DFT results

Formula; Space group; System; Theory; Remark; Result
Ta2S5; No. 15; -; DFT-r2SCAN; -; m_e* 0.28 m₀
CoSrF6; No. 166; uniaxial strain ε = +2.25% along [1-100]; DFT-r2SCAN; -; "largest atomic spin magnetic moment 3.470 μB; strain energy E_s 0.989 meV/atom; uniaxial stress σ (positive in tension) 0.971 GPa"
CaSrNCl; No. 160; -; DFT-r2SCAN; without LO-TO splitting; highest optical phonon frequency at Γ 418 cm^-1
CO2; No. 205; at 6 GPa; r2SCAN+D3(BJ); -; calculated direct gap E_g,dir 7.996 eV
HgAg2LaSi; No. 107; -; optB86b-vdW; -; mean density of states in a window of roughly ±0.2 eV centred on E_F 0.455 states/eV per atom
3R beta-CuCNS; R3m; -; RPA@r2SCAN; -; heat of formation 0.13 eV atom⁻¹
RhCaSi; No. 129; -; DFT-HSE06; -; "elastic constant C33 55.49 GPa; elastic constant C44 49.15 GPa; ν (Hill average) 0.203; polycrystalline P-wave velocity 5.301 km s⁻¹; transverse elastic wave velocity in the polycrystal 3.237 km s⁻¹; Debye temperature from elastic wave velocities 395.0 K"
GaZnCo6Ge4; No. 191; -; PET-OMat-S (machine-learned potential); -; heat of formation -0.21 eV atom⁻¹